Calculated properties

At the PBE+D3(BJ) level, WMoS3Se (space group P3m1, No. 156) (+0.8% biaxial strain in the (0001) plane) shows an E(ε) − E(0) of 1.827 meV per atom and an average in-plane normal stress (+ tensile, − compressive) of 2.155 GPa.
According to Tersoff (force field), GeSi2 (space group Cm) (+0.8% uniaxial strain along [010]) has an E(ε) − E(0) of 0.529 meV per atom and a σ_uniaxial (tensile > 0) of 0.940 GPa.
According to PET-OMat-S (machine-learned potential), GeSi4C5 (space group R3m, No. 160) (+3% biaxial strain in the (0001) plane, other dimensions held) has an E(ε) − E(0) of 30.90 meV per atom and an average in-plane normal stress (+ tensile, − compressive) of 14.18 GPa.
According to PBEsol, Ge2SiN4 (space group Cc, No. 9) (+2.4% biaxial strain in the (001) plane) has an E(ε) − E(0) of 16.60 meV per atom and an average in-plane normal stress (+ tensile, − compressive) of 10.13 GPa.
At the PET-OMat-S (machine-learned potential) level, Cd7ZnS4Te4 (space group R3m, No. 160) (+3% uniaxial strain along [0001]) shows an E(ε) − E(0) of 4.936 meV per atom and a σ_uniaxial (tensile > 0) of 1.796 GPa.
According to r2SCAN+rVV10, WMoS2Te2 (space group P-6m2, No. 187) (+1.5% shear strain between [11-20] and [0001]) has an E(ε) − E(0) of 0.256 meV per atom and a shear stress of 0.256 GPa.
At the PBEsol level, AuCu3-type ScIn3 (space group Pm-3m, No. 221) (-1% biaxial strain in the (111) plane) shows an E(ε) − E(0) of 1.813 meV per atom and an average in-plane normal stress (+ tensile, − compressive) of -1.240 GPa.
At the PBEsol level, BaSrTi2O6 (space group Imm2, No. 44) (+2.4% uniaxial strain along [100]) shows an E(ε) − E(0) of 4.898 meV per atom and a σ_uniaxial (tensile > 0) of 5.285 GPa.
At the Stillinger-Weber (force field) level, CdHgZn2S4 (space group P3m1, No. 156) (-1% biaxial strain in the (0001) plane) shows an E(ε) − E(0) of 2.029 meV per atom and an average in-plane normal stress (+ tensile, − compressive) of -1.469 GPa.
According to MACE-MPA-0 (machine-learned potential), In4AlP3As2 (space group R3m, No. 160) (-2.4% biaxial strain in the (0001) plane) has an E(ε) − E(0) of 13.01 meV per atom and an average in-plane normal stress (+ tensile, − compressive) of -3.372 GPa.
At the Stillinger-Weber (force field) level, Cd2ZnTe3 (space group Cm, No. 8) (+0.5% uniaxial strain along [001]) shows an E(ε) − E(0) of 0.134 meV per atom and a σ_uniaxial (tensile > 0) of 0.270 GPa.
According to PET-OMat-S (machine-learned potential), LuRu3B2 (space group P6/mmm, No. 191) (+3% biaxial strain in the (0001) plane) has an E(ε) − E(0) of 28.30 meV per atom and an average in-plane normal stress (+ tensile, − compressive) of 10.90 GPa.
According to MACE-MPA-0 (machine-learned potential), Sr2CaTi3O9 (space group Cmmm, No. 65) (+1% uniaxial strain along [010]) has an E(ε) − E(0) of 0.978 meV per atom and a σ_uniaxial (tensile > 0) of 2.586 GPa.
At the PBEsol level, Zn2GeSiN4 (space group Pc, No. 7) (-1.2% uniaxial strain along [001]) shows an E(ε) − E(0) of 1.432 meV per atom and a σ_uniaxial (tensile > 0) of -3.417 GPa.
According to PBEsol, Ba2MnCdO4 (space group P4/mmm, No. 123) (+2.4% biaxial strain in the (001) plane) (remark: doubtful) has an E(ε) − E(0) of 10.80 meV per atom.
At the PBE+D4 level, Al4TeSe2S (space group P3m1) (+0.75% shear strain between [1-100] and [0001]) shows an E(ε) − E(0) of 0.041 meV per atom and a shear stress of 0.078 GPa.
At the MACE-MPA-0 (machine-learned potential) level, Mg2SnGeO6 (space group Cm, No. 8) (+1.6% biaxial strain in the (100) plane) shows an E(ε) − E(0) of 3.384 meV per atom and an average in-plane normal stress (+ tensile, − compressive) of 2.740 GPa.
According to rVV10, Sc2AlN3 (space group P-3m1) (-1% uniaxial strain along [11-20]) has an E(ε) − E(0) of 1.154 meV per atom and a σ_uniaxial (tensile > 0) of -3.521 GPa.
According to PBEsol, SnO2 (space group C2, No. 5) (-2% biaxial strain in the (001) plane) has an E(ε) − E(0) of 2.239 meV per atom and an average in-plane normal stress (+ tensile, − compressive) of -0.524 GPa.
According to PBE, Bi2Te (space group P-3m1, No. 164) (+1.5% biaxial strain in the (0001) plane, other dimensions held) has an E(ε) − E(0) of 3.455 meV per atom and an average in-plane normal stress (+ tensile, − compressive) of 0.973 GPa.
At the WC level, MgGeN2 (space group R3m, No. 160) (+1.6% biaxial strain in the (0001) plane, other dimensions held) shows an E(ε) − E(0) of 6.069 meV per atom and an average in-plane normal stress (+ tensile, − compressive) of 4.851 GPa.
At the PET-MAD-S 1.6 (machine-learned potential) level, an ultrathin sheet of ZrS2 (-0.75% uniaxial strain along a shortest lattice vector) shows an E(ε) − E(0) of 0.555 meV per atom and a σ2D (uniaxial, tensile positive) of -0.581 N/m.
According to r2SCAN+D4, Bi5Sb3 (space group R3m, No. 160) (+0.8% uniaxial strain along [11-20]) has an E(ε) − E(0) of 0.303 meV per atom and a σ_uniaxial (tensile > 0) of 0.448 GPa.
At the LDA level, anatase TiO2 (space group I4_1/amd, No. 141) (-1% biaxial strain in the (001) plane) shows an E(ε) − E(0) of 2.110 meV per atom and an average in-plane normal stress (+ tensile, − compressive) of -2.897 GPa.